cubic BaF2 / r2SCAN+D3 / elastic stiffness coefficient c33 95.5 GPa / elastic stiffness coefficient c44 26.5 GPa / elastic stiffness coefficient c66 26.5 GPa [measured: C44 = 25.3 GPa (293 K)]
Cr2N (No. 162) / DFT-LDA / net magnetization 0.00 Bohr magnetons per atom